According to r2SCAN+rVV10, Rb2TlRuCl6 (I4/m) has a field gradient Vzz (Ru) of -20.7 ×10²¹ V/m², a field gradient's asymmetry (Ru) of 0.00, a quadrupole coupling size (Ru) of 230 MHz and a highest NQR line (Ru) of 69.1 MHz.
At the DFT (r2SCAN) level, hexagonal BaZnSn (P-6m2) shows a field gradient Vzz (Ba) of -4.99 ×10²¹ V/m², a field gradient's asymmetry (Ba) of 0.00, a quadrupole coupling size (Ba) of 28.5 MHz, a highest NQR line (Ba) of 14.2 MHz, a field gradient Vzz (Zn) of 9.21 ×10²¹ V/m² and a field gradient's asymmetry (Zn) of 0.00.
At the DFT (r2SCAN) level, orthorhombic Fe2NiB (Pnma) shows a field gradient Vzz (Fe) of 3.77 ×10²¹ V/m², a field gradient's asymmetry (Fe) of 0.92, a field gradient Vzz (Ni) of -0.81 ×10²¹ V/m², a field gradient's asymmetry (Ni) of 0.98, a quadrupole coupling size (Ni) of 3.19 MHz and a highest NQR line (Ni) of 1.83 MHz.
At the r2SCAN+rVV10 level, tetragonal Hg2GeSe4 (I-4) shows a field gradient Vzz (Ge) of -0.63 ×10²¹ V/m², a field gradient's asymmetry (Ge) of 0.00, a quadrupole coupling size (Ge) of 3.00 MHz, a highest NQR line (Ge) of 0.501 MHz, a field gradient Vzz (Se) of 22.9 ×10²¹ V/m² and a field gradient's asymmetry (Se) of 0.52.
At the DFT (r2SCAN) level, monoclinic CaTa2O3(PO4)2 (C2/c) shows a field gradient Vzz (Ca) of 2.04 ×10²¹ V/m², a field gradient's asymmetry (Ca) of 0.13, a quadrupole coupling size (Ca) of 2.02 MHz, a highest NQR line (Ca) of 0.431 MHz, a field gradient Vzz (Ta) of 10.8 ×10²¹ V/m² and a field gradient's asymmetry (Ta) of 0.79.
At the DFT (r2SCAN) level, orthorhombic MgZn4Al (Immm) shows a field gradient Vzz (Mg) of -0.15 ×10²¹ V/m², a field gradient's asymmetry (Mg) of 0.17, a quadrupole coupling size (Mg) of 0.721 MHz, a highest NQR line (Mg) of 0.215 MHz, a field gradient Vzz (Zn) of 4.73 ×10²¹ V/m² and a field gradient's asymmetry (Zn) of 0.05.
At the DFT (r2SCAN) level, orthorhombic ScZnSi (Pnma) shows a field gradient Vzz (Sc) of -0.88 ×10²¹ V/m², a field gradient's asymmetry (Sc) of 0.24, a quadrupole coupling size (Sc) of 4.68 MHz, a highest NQR line (Sc) of 0.996 MHz, a field gradient Vzz (Zn) of 2.92 ×10²¹ V/m² and a field gradient's asymmetry (Zn) of 0.17.
At the DFT (r2SCAN) level, cubic ordered Hf0.5Ti0.5Ni2 (F-43m) shows a field gradient Vzz (Hf) of 0.00 ×10²¹ V/m², a field gradient Vzz (Ti) of 0.00 ×10²¹ V/m², a field gradient Vzz (Ni) of -2.25 ×10²¹ V/m², a field gradient's asymmetry (Ni) of 0.00, a quadrupole coupling size (Ni) of 8.80 MHz and a highest NQR line (Ni) of 4.40 MHz.
According to r2SCAN+rVV10, rhombohedral K4InI5 (R-3m) has a field gradient Vzz (In) of 0.105 ×10²¹ V/m², a field gradient's asymmetry (In) of 0.00, a quadrupole coupling size (In) of 1.97 MHz and a highest NQR line (In) of 0.328 MHz.
According to DFT (r2SCAN), tetragonal Ag2SiP2 (I-42d) has a field gradient Vzz (Ag) of 14.4 ×10²¹ V/m², a field gradient's asymmetry (Ag) of 0.03, a field gradient Vzz (Si) of 1.91 ×10²¹ V/m², a field gradient's asymmetry (Si) of 0.00, a field gradient Vzz (P) of -2.91 ×10²¹ V/m² and a field gradient's asymmetry (P) of 0.96.
According to DFT (r2SCAN), orthorhombic SrCaRhP (Amm2) has a field gradient Vzz (Sr) of 2.73 ×10²¹ V/m², a field gradient's asymmetry (Sr) of 0.12, a quadrupole coupling size (Sr) of 20.1 MHz, a highest NQR line (Sr) of 3.35 MHz, a field gradient Vzz (Ca) of -1.65 ×10²¹ V/m² and a field gradient's asymmetry (Ca) of 0.46.
At the DFT (r2SCAN) level, trigonal NaBaAsF6 (P312) shows a field gradient Vzz (F) of 7.51 ×10²¹ V/m² and a field gradient's asymmetry (F) of 0.13.
According to DFT (r2SCAN), monoclinic In5GaS7 (P2_1/m) has a field gradient Vzz (Ga) of 2.36 ×10²¹ V/m², a field gradient's asymmetry (Ga) of 0.20, a quadrupole coupling size (Ga) of 9.74 MHz and a highest NQR line (Ga) of 4.90 MHz.
At the r2SCAN+rVV10 level, monoclinic C10H20Cl2N2O2Si2 (P2_1/c) shows a field gradient Vzz (O) of 10.8 ×10²¹ V/m², a field gradient's asymmetry (O) of 0.73, a quadrupole coupling size (O) of 6.70 MHz, a highest NQR line (O) of 1.85 MHz, a field gradient Vzz (Cl) of 12.2 ×10²¹ V/m² and a field gradient's asymmetry (Cl) of 0.08.
At the DFT (r2SCAN) level, LaY2Ir7Cu2 (R-3m) shows a field gradient Vzz (La) of 5.91 ×10²¹ V/m², a field gradient's asymmetry (La) of 0.00, a quadrupole coupling size (La) of 29.5 MHz, a highest NQR line (La) of 6.31 MHz, a field gradient Vzz (Y) of 0.60 ×10²¹ V/m² and a field gradient's asymmetry (Y) of 0.00.
According to r2SCAN+U, trigonal BiCoPdO6 (P-31c) has a field gradient Vzz (Bi) of -7.62 ×10²¹ V/m², a field gradient's asymmetry (Bi) of 0.00, a quadrupole coupling size (Bi) of 77.8 MHz, a highest NQR line (Bi) of 13.0 MHz, a field gradient Vzz (Co) of -0.01 ×10²¹ V/m² and a field gradient Vzz (O) of -13.6 ×10²¹ V/m².